Simulation summary

| compound | case | functional | remark | result |
|---|---|---|---|---|
| (101) surface of α-cristobalite SiO2 with 4.9 Q³ silanols per nm² | reaction O-As(NMe2)2* + H2O → O-As(NMe2)(OH)* + HNMe2 (co-reactant's ligand exchange; following O-H* + As(NMe2)3 → O-As(NMe2)2* + HNMe2; the grafted As is bonded to one O of the surface), 1.63 nm² cell | HSE06-D3(BJ)//r2SCAN+rVV10 | not checked against measurements | adsorption energy before reaction (negative if bound) -0.76 eV; reaction energy (from the separated reactants to the separated products) 0.09 eV; reaction energy (from the separated reactants to the separated products, at the best site found) -0.18 eV; reaction energy (from the separated reactants to the adsorbed products, before desorption) 0.41 eV |
| hydrogen-terminated silicon (111) with one Si-H bond per top-layer atom | etch step I2(g) → I (on a further Si) + I (on a further Si), with the surface's Si-Si parted, and Si-H formed (the first reaction of I2 near the Si-Si back bond of (*Si)3SiI), 1.15 nm² cell | rev-vdW-DF2//r2SCAN+rVV10 | not checked against measurements | adsorption energy before reaction (negative if bound) -0.42 eV; reaction energy (from the separated reactants to the product) 0.25 eV |